Ca6Ni5O15 (No. 4), T = 300 K by r2SCAN+U → cubic forces at classical thermal displacements percent of harmonic 15, four phonon percent of heat carrying phonons scattering 7, tunnelling percent of conductivity 23